First-principles data

bare Ge(100), with buckled dimers (p(2×2)), reaction AlCl3 → AlCl2* + Cl* (dissociative adsorption), 1.28 nm² slab cell / r2SCAN+rVV10 (remark: the saddle may be that of another motion) / transition-state interatomic distance of the Al–Ge bond made in the reaction: 2.42 angstrom / transition-state interatomic distance of the Cl–Ge bond made in the reaction: 2.21 angstrom / d(Al–Cl) at the TS (bond cleaved): 4.04 angstrom / lower bound on the TS imaginary frequency: 16 cm⁻¹